compound, space group, functional, remark, formation energy referenced to the P42/mnm phases of PbO2 and SiO2 [meV atom⁻¹]
PbSiO4, "I41md, #109", DFT-r2SCAN, doubtful: the cell and its end members may not have kept one structure, 217.4